* sample 3 of the contact of amorphous Co0.50Si0.50 on silicon with Si replaced by B at plane 4, site 1 (4 Si neighbours): a tunnelling model on r2SCAN (our DFT code, on VASP's structure) common logarithm of the specific contact resistance ρc in Ω·cm² -9.47